1. Ag₂ZnGeS₂Te₂ (space group Fmm2): HSE (remark: doubtful: the gap is so narrow that the bands may be inverted) hole mass (harmonic mean over directions) 0.464 m_e
2. NbCuNi₆ intermetallic (space group Cmmm): GGA-PBEsol energy of formation -0.10 eV per atom
3. Sn₃Ge₂C (space group I4̄m2), [001] axis strained uniaxially by -2%: HSE (remark: without LO-TO splitting) top optical phonon 461 cm⁻¹
4. Ba₄SiGeS₄Se₄ (space group Pm), [010] axis strained uniaxially by -0.75%: r2SCAN+D3(BJ)-ATM volume 28.7 Å³ per atom
5. cesium rubidium lithium bromide (CsRbLi₃Br₅) (space group Cm): GGA-PBEsol transverse speed of sound in a polycrystal 1.501 km/s, elastic Debye temperature 161.8 K
6. Na4LiInO4 (space group C2): HSE energy of formation -1.36 eV per atom
7. Cu₂Ag intermetallic (space group P4/nmm): HSE volume 14.6 Å³ per atom
8. W₃Cr₅ intermetallic (space group P4/mmm): GGA-PBEsol density of states within about 0.2 eV of the Fermi level 0.616 states/eV per atom, shear modulus (Hill average) 124.7 GPa, Young's modulus (Hill average) 327.9 GPa, elastic constant C11 510.3 GPa, elastic constant C12 184.3 GPa, elastic constant C13 187.0 GPa
9. Ba4ZnCd (space group Cmmm): HSE density of states within about 0.4 eV of the Fermi level 0.865 states/eV per atom
10. LiNbO2 (space group P63/mmc): HSE calculated smallest direct gap 2.408 eV
11. titanium molybdenum tantalum silicide (TiMo₂TaSi₄) (space group Pmm2), +3% [010] uniaxial strain, lateral dimensions fixed: PET-OMAD-S (machine-learned potential) energy relative to the unstrained cell 13.85 meV/atom, uniaxial stress, positive in tension 9.694 GPa
12. TaNb₃As₄O₄ (space group Cm): optB86b-vdW calculated band gap 0.00 eV
13. Ca₈CdPd₃ intermetallic (space group P422): HSE calculated band gap 0.00 eV
14. Ru2GaAl (space group P4/mmm): GGA-PBEsol (remark: without LO-TO splitting) top optical phonon 326 cm⁻¹
15. cesium sodium indium silicide (CsNaIn₂Si₂) (space group P4mm): r2SCAN+SOC energy of formation -0.01 eV per atom
16. W₃MoS₃Se₅ (space group P3m1), pressure: 3 GPa: GFN1-xTB (tight binding) lowest optical phonon at the zone centre (negative if imaginary) 20.67 cm⁻¹
17. SrMg₂PtGa intermetallic (space group I4mm): PET-OMAD-S (machine-learned potential) lowest optical phonon at the zone centre (negative if imaginary) 79.61 cm⁻¹
18. KInC₂O₆ (space group R3̄): SevenNet-0 (machine-learned potential) lowest optical phonon at the zone centre (negative if imaginary) 93.43 cm⁻¹
19. iron germanide (Fe₃Ge) (space group Pm3̄m), [111] axis strained uniaxially by -1%: GGA-PBEsol net moment 1.55 μB per atom [lab value: unstrained Fe3Ge (cubic, Pm-3m): saturation moment per atom = 1.65 μB]
20. hafnium zirconium tin sulfide (HfZrSn₂S₈) (space group Cm): HSE06+D3(BJ) calculated band gap 1.92 eV
21. HfZrTiMnAl₃ (space group P3m1): r²SCAN (remark: doubtful) net moment 0.31 μB per atom
22. calcium cadmium selenide (CaCdSe₂) (space group R3̄m): SevenNet-l3i5 (machine-learned potential) volume 25.1 Å³ per atom
23. MgZn2Te3 (space group Imm2): PET-OMAD-S+D3(BJ) (machine-learned potential) volume 28.6 Å³ per atom
24. strontium calcium tin oxide (SrCa₃Sn₂O₈) (space group Pm): r²SCAN (remark: without LO-TO splitting) top optical phonon 617 cm⁻¹